## In3CrO6 in #148
r2SCAN+U+rVV10 results
remark: the magnetic order is undecided
net spin moment: 0.00 μ_B/atom

## Bi7IrAs8S24 in #1
HSE06 hybrid DFT results
computed band gap: 1.67 eV

## Ca2ZnAsN in #11
r2SCAN meta-GGA results
G: 42 GPa
Young's modulus: 103 GPa

## GdRhAl in Pnma
r2SCAN meta-GGA results
G: 32 GPa
Young's modulus: 87 GPa

## BaLaAlO4 in #19
r2SCAN meta-GGA results
density ρ: 5.83 g/cm^3
energy relative to competing phases: -12 meV atom⁻¹
cohesive energy of the solid: 6.40 eV/atom

## V9Mo in #65
r2SCAN meta-GGA results
E_form: -0.02 eV/atom

## Ga3SiCN3 (110) in #31
r2SCAN+rVV10 results
E_surf: 2.34 J m-2

## Sc11Ga20CrO48 in #1
r2SCAN meta-GGA results
volume: 10.7 Å³/atom

## RbBa2Bi5 in #36
r2SCAN+rVV10 results
density ρ: 7.33 g/cm^3
energy relative to competing phases: 39 meV atom⁻¹
cohesive energy of the solid: 2.95 eV/atom

## Hf2N2S in #164
r2SCAN meta-GGA results
density ρ: 9.73 g/cm^3
energy relative to competing phases: 15 meV atom⁻¹
cohesive energy of the solid: 7.03 eV/atom

## lithium arsenate in #31
HSE06 hybrid DFT results
computed band gap: 6.51 eV

## BaGeTeO6 in #149
r2SCAN meta-GGA results
low-frequency dielectric constant: 9.7